DFT results

Q: What does HSE06 give for CaAg2S2 [I4_1/amd] (using the SrAg2S2 cell parameters)?
A: The calculated direct band gap is 2.979 eV.